First-principles data

| formula | symmetry | system | method | remark | result |
|---|---|---|---|---|---|
| Ru (ruthenium metal) | No. 194 | non-close-packed step running along [1-100] on the (0001) surface, average of the two alternating single-layer steps on the unreconstructed stepped (11-26) surface with 4.0 Å wide terraces | LDA on rescaled PBEsol geometries | such dipoles came out smaller than the few measured ones | step-induced dipole moment μ per edge repeat (μ > 0 lowers the work function) 0.351 D |
| clean Ru(0001) vs. a-Si3N4 bearing 4.3 NH2/nm² and 4.3 NH/nm² | - | initial uptake of tetrakis(dimethylamido)titanium after the inhibitor acetic acid (100 Pa; a layer with a one-molecule gap in each cell wherever it stays), precursor supplied at 10 Pa | transition-state theory on r2SCAN+rVV10 (no better than guessing on published processes) | this method missed its lab check on sticking probabilities; first steps on ideal surfaces, not a film's selectivity; one patch of a glass that a learned potential made; the slab has a lower form; this approach missed its lab check on selectivity; uptake on Ru(0001) is rough; uptake on Si3N4 is rough | log10 of the relative uptake rate on Ru(0001) versus Si3N4 at 150 °C -7.6; log10 of the relative uptake rate on Ru(0001) versus Si3N4 at 250 °C -6.7; log10 of the relative uptake rate on Ru(0001) versus Si3N4 at 350 °C -6.1 |
| loss of one H atom from adsorbed CH3C(O)NCH to the Ir(111) surface, leaving CH3C(O)NC* and H* | - | - | RPBE//rev-vdW-DF2 | not checked against measurements | reaction energy with each species adsorbed separately -0.44 eV |
| Ge (germanium) | No. 227 | (100) equi-biaxial tensile straining with free Poisson relaxation perpendicular to the plane | RPBE | not checked against measurements | ideal biaxial strength (first maximum of the true stress) 8.32 GPa; in-plane equibiaxial strain ΔL/L_0 at the stress peak 17 % |
| amorphous HfO2 and amorphous SiO2 between TiN(001) electrodes with 1.7 more O per nm² | - | La on Hf's site (2.9 Å into the amorphous HfO2 from the electrode's outer plane; nearest its centre are La at 0.0 Å, O at 2.2 Å and O at 2.3 Å) in a stack | PBEsol on r2SCAN geometries | atoms' shifts narrowly missed their lab check; one small model of the interface; includes a wider rearrangement of the stack | defect-induced N 1s BE shift in the initial-state approximation (one atom, 2.8 Å from the defect center) -0.01 eV; defect-induced Hf 4f BE shift in the initial-state approximation (one atom, 3.2 Å from the defect center) -0.22 eV; defect-induced Hf 4f BE shift in the initial-state approximation (one atom, 3.3 Å from the defect center) -0.29 eV; defect-induced O 1s BE shift in the initial-state approximation (one atom, 3.4 Å from the defect center) -0.42 eV; defect-induced Hf 4f BE shift in the initial-state approximation (one atom, 3.4 Å from the defect center) -0.16 eV; defect-induced O 1s BE shift in the initial-state approximation (one atom, 3.5 Å from the defect center) 0.03 eV |
| ZrN | Fm-3m | Co on Zr's site | RPBE on r2SCAN geometries | not checked against measurements | solution energy of Co relative to bulk Co and bulk Zr 3.76 eV |
| surface reaction AlH3Br* → AlH3* + Br* on the Al-terminated γ-TiAl(110) surface | - | - | harmonic transition-state theory on r2SCAN+rVV10//rev-vdW-DF2 | the same calculation in rev-vdW-DF2 missed its lab check on barriers; a bond is so stretched that an adsorbate may be little more than its pieces; the slab's lower magnetic state isn't used | log10(k_1/s⁻¹), forward step, T = 200 °C 5.5; log10(k_1/s⁻¹), forward step, T = 300 °C 6.8; log10(k_1/s⁻¹), forward step, T = 400 °C 7.8 |
| V_Si near the interface of Si0.75Ge0.25 grown pseudomorphically on Si(001) | - | depth 3.4 Å in Si (interface 1), site coordinated by 4 Si | r2SCAN meta-GGA | one site in one model; one charge is only metastable; a nearby site is lower; a lower state of another sort isn't counted; the same calculation in HSE06 missed its lab check | (+1/0) charge transition level above the VBM of Si0.75Ge0.25 -0.16 eV |
| gas-phase ion-pair formation e⁻ + AgCp → Ag⁺ + Cp⁻ + e⁻ | - | - | ωB97M-V//ωB97X-D3(BJ) | not checked against measurements | thermochemical onset at 0 K 7.05 eV |
| bixbyite In2O3 | Ia-3 | Ga on In's site, S6-symmetric In site, neutral, 1e20 defects/cm³ | PBEsol (partly with r2SCAN force constants) + T-matrix and Boltzmann transport | the same calculation in r2SCAN missed its lab check | mean defect scattering rate of 0.5 THz phonons 0.0050 ns⁻¹; mean defect scattering rate of 1 THz phonons 0.084 ns⁻¹; mean defect scattering rate of 1.5 THz phonons 0.48 ns⁻¹; mean defect scattering rate of 2 THz phonons 1.8 ns⁻¹; mean defect scattering rate of 3 THz phonons 17 ns⁻¹; mean defect scattering rate of 4 THz phonons 23 ns⁻¹ |
| Ti-doped antipolar orthorhombic Pbca Hf0.5Zr0.5O2 with 25% of the cation sites occupied by Ti | - | unstressed, disorder represented by a single Hf12Zr12Ti8O64 quasirandom cell | DFT-LDA | not checked against measurements | shortest edge length of the pseudo-cubic unit cell 4.886 Å; intermediate axis length of the pseudocubic unit cell 4.949 Å; pseudocubic long-axis length 5.125 Å |
| low-density amorphous InGaZnO4 (4.75 g/cm³) | - | O atom (bonded to 1 In, 1 Ga and 1 Zn at 1.85 to 2.12 Å), defect-free quenched configuration #5 | LAK on r2SCAN geometries | such values missed their lab check; a learned potential made the glass | C_Q (e²qQ/h) of ¹⁷O 4.70 MHz |
| substitutional F at the Mo site 0.6 Å below the Si-terminated Mo3Si(110) surface | - | F moves off-site on relaxation | RPBE on rescaled rev-vdW-DF2 geometries | the same calculation in rev-vdW-DF2 missed its lab check on pure metals; metastable, as the impurity lies lower away from the site | reaction energy for substituting F for Mo, consuming HF(g) and yielding ½ H2(g) and Mo(s) 1.88 eV; segregation energy E_seg with respect to the same type of site at a depth of 4.1 Å (negative if this site is favoured) -1.85 eV |
| gaseous (benzene)(1,3-cyclohexadiene)ruthenium (Ru(C6H6)(chd)) | - | C atom (bonded to 2 H and 2 C; one of 2 alike), molecule in isolation | r2SCAN on r2SCAN+rVV10 geometries | - | C Bader charge (ground state) 0.10 e; atoms-in-molecules (AIM) charge on C with the core vacancy present and its charge counted -1.05 e |
| Mo2C (dimolybdenum carbide) | No. 60 | Ru impurity, chemical potentials bounded by the elemental phases or spontaneous vacancy formation, competing compounds not considered | r2SCAN meta-GGA | not checked against measurements; a lower, disordered structure isn't counted; this route is in doubt | activation energy for interstitial diffusion at equilibrium under Mo-rich conditions, referenced to the most stable site 5.20 eV; activation energy for interstitial diffusion at equilibrium under C-rich conditions, referenced to the most stable site 5.46 eV |
| interstitial C at the coincidence interface of tetragonal MoSi2(110) with two sheets of graphene | - | one solute atom per 0.71 nm², matched at 4:13 surface cells, rotated by 13.9°, graphene strained by 2.1% and 1.8% | r2SCAN+rVV10 | not checked against measurements; an idealized interface, with no sites tried inside the graphene; may not be fully relaxed | free-surface segregation energy from an interstitial site in bulk MoSi2 (negative if bound) (solute on the graphene fracture surface) 1.80 eV |